Simulation summary

| crystal | system | method | remark | log10 of the equilibrium fractional coverage by the intact molecule, ignoring reactions (250 °C) |
|---|---|---|---|---|
| bare Ge(100) in the p(2×2) buckled-dimer reconstruction | AsH3 adsorbed, lateral cell area 1.28 nm², under 10 Pa of gas | transition-state theory on optB88-vdW//r2SCAN+rVV10 | not checked against measurements | -5.7 |